Computed values

compound; symmetry; case; functional; remark; total spin moment per cell [μB]; largest atomic spin magnetic moment [μB]
Cr5Se8Tl; C2/m; neutral vacant Se site (site 4 of 4), 28 atoms per supercell; DFT-PBEsol; doubtful: it relaxed to a cell whose proportions differ from the given one's by over 8%; 32; 3.272
Al4As6GaIn; P3m1; neutral Al on the As site (site 2 of 6), 48 atoms per supercell; r2SCAN+D3(BJ); doubtful; 0.189; 0.030